Calculated properties

[GFN1-xTB (tight binding)] AlIn4P5 (R3m, no. 160): elastic stiffness coefficient c44 = 23.65 GPa, VRH Poisson's ratio = 0.329, HV (empirical estimate) = 3.953 GPa, speed of sound (longitudinal, polycrystalline) = 4.947 km s⁻¹, shear sound speed (polycrystalline) = 2.500 km s⁻¹, elastic-constant Debye temperature TD = 283.8 K
[GGA-PBEsol] SnZnAgTi (P4mm, no. 99): elastic stiffness coefficient c44 = -8.27 GPa, unscreened plasma energy averaged over polarisation directions = 3.625 eV, Drude ħω_p (ab-plane component) = 4.156 eV, c-axis Drude plasma frequency = 2.207 eV, product of resistivity and electron mean free path, averaged over directions = 15.72 10⁻¹⁶ Ω m², basal-plane resistivity scaling figure of merit (ρ0λ) = 12.51 10⁻¹⁶ Ω m²
[PET-OMAD-S (machine-learned potential)] Rh3Hf2Sc (P4/mmm, no. 123) (remark: doubtful: it relaxed to a cell whose proportions differ from the given one's by over 8%): elastic stiffness coefficient c44 = 58.46 GPa, VRH Poisson's ratio = 0.414
[PET-OMAD-S (machine-learned potential)] GaAg3Ba (I4mm, no. 107): elastic stiffness coefficient c44 = 18.86 GPa, ω_max(Γ) of the simulation cell = 174.2 cm⁻¹, VRH Poisson's ratio = 0.381, speed of sound (longitudinal, polycrystalline) = 3.147 km s⁻¹, shear sound speed (polycrystalline) = 1.382 km s⁻¹, elastic-constant Debye temperature TD = 163.0 K
[PET-MAD-S 1.6 (machine-learned potential)] Sn7Ge3Pb2 (P3m1, no. 156): elastic stiffness coefficient c44 = 17.46 GPa, ω_max(Γ) of the simulation cell = 248.7 cm⁻¹, VRH Poisson's ratio = 0.301, speed of sound (longitudinal, polycrystalline) = 3.378 km s⁻¹, shear sound speed (polycrystalline) = 1.803 km s⁻¹, elastic-constant Debye temperature TD = 186.5 K
[PET-OMAD-S (machine-learned potential)] AlPt2ScCa (I-4m2, no. 119): elastic stiffness coefficient c44 = 23.99 GPa, VRH Poisson's ratio = 0.384, speed of sound (longitudinal, polycrystalline) = 3.994 km s⁻¹, shear sound speed (polycrystalline) = 1.734 km s⁻¹, elastic-constant Debye temperature TD = 214.9 K
[EAM (force field)] Ta2PtAl3 (R-3m) (remark: doubtful: it relaxed to a cell whose proportions differ from the given one's by over 8%): elastic stiffness coefficient c44 = 33.58 GPa, VRH Poisson's ratio = 0.387, speed of sound (longitudinal, polycrystalline) = 4.100 km s⁻¹, shear sound speed (polycrystalline) = 1.761 km s⁻¹, elastic-constant Debye temperature TD = 231.0 K
[PET-MAD-S 1.6 (machine-learned potential)] CsNaAg2Se2 (P-3m1): elastic stiffness coefficient c44 = 13.84 GPa, VRH Poisson's ratio = 0.291, speed of sound (longitudinal, polycrystalline) = 3.079 km s⁻¹, shear sound speed (polycrystalline) = 1.672 km s⁻¹, elastic-constant Debye temperature TD = 184.9 K
[MACE-MPA-0+D3(BJ) (machine-learned potential)] Hg2GeTe4 (I-4, no. 82): elastic stiffness coefficient c44 = 18.29 GPa, VRH Poisson's ratio = 0.299, speed of sound (longitudinal, polycrystalline) = 2.506 km s⁻¹, shear sound speed (polycrystalline) = 1.342 km s⁻¹, elastic-constant Debye temperature TD = 140.2 K
[PET-OMat-S (machine-learned potential)] Ni2Cu2AsP (P4mm, no. 99): elastic stiffness coefficient c44 = 5.21 GPa, VRH Poisson's ratio = 0.436
[SevenNet-l3i5 (machine-learned potential)] La3Al4Ge2 (P-62m): elastic stiffness coefficient c44 = 31.90 GPa, VRH Poisson's ratio = 0.367, speed of sound (longitudinal, polycrystalline) = 3.992 km s⁻¹, shear sound speed (polycrystalline) = 1.830 km s⁻¹, elastic-constant Debye temperature TD = 214.9 K
[MACE-MPA-0 (machine-learned potential)] TiLaBN (P4/nmm, no. 129): elastic stiffness coefficient c44 = 53.72 GPa, VRH Poisson's ratio = 0.330, speed of sound (longitudinal, polycrystalline) = 5.800 km s⁻¹, shear sound speed (polycrystalline) = 2.925 km s⁻¹, elastic-constant Debye temperature TD = 399.5 K
[MACE-MPA-0 (machine-learned potential)] ZnHg4SSe4 (R3m, no. 160): elastic stiffness coefficient c44 = 12.08 GPa, VRH Poisson's ratio = 0.354, speed of sound (longitudinal, polycrystalline) = 2.975 km s⁻¹, shear sound speed (polycrystalline) = 1.415 km s⁻¹, elastic-constant Debye temperature TD = 154.8 K
[GGA-PBEsol] ScZn3GaSe6 (R3m): elastic stiffness coefficient c44 = 16.64 GPa, VRH Poisson's ratio = 0.330, speed of sound (longitudinal, polycrystalline) = 4.040 km s⁻¹, shear sound speed (polycrystalline) = 2.036 km s⁻¹, elastic-constant Debye temperature TD = 238.8 K
[MACE-MPA-0 (machine-learned potential)] AlIn2La3 (P-3m1, no. 164): elastic stiffness coefficient c44 = 14.76 GPa, VRH Poisson's ratio = 0.336, speed of sound (longitudinal, polycrystalline) = 3.370 km s⁻¹, shear sound speed (polycrystalline) = 1.673 km s⁻¹, elastic-constant Debye temperature TD = 180.3 K
[MACE-MPA-0 (machine-learned potential)] TaRh (P4/mmm): elastic stiffness coefficient c44 = 81.25 GPa, VRH Poisson's ratio = 0.360, speed of sound (longitudinal, polycrystalline) = 4.698 km s⁻¹, shear sound speed (polycrystalline) = 2.197 km s⁻¹, elastic-constant Debye temperature TD = 292.5 K